DFT results

monoclinic HfO₂, vacancy–C defect pair (Va_O–C_O), at O sites with 4 Hf neighbors (average 2.20 Å) and 3 Hf neighbors (average 2.08 Å), spin moment 0 μB in the 0 charge state and 1 μB in the -1 charge state / HISS (remark: this method missed its lab check) / (0/-) level relative to the valence band maximum: 5.19 eV / (0/-) level's depth below the conduction band minimum: 1.39 eV